| Formula | System | Functional | Energy of formation [eV] |
|---|---|---|---|
| BSb | neutral missing Sb atom in a sheet, boron-rich, 32 atoms/cell | MACE-MPA-0 (machine-learned potential) | 2.5 |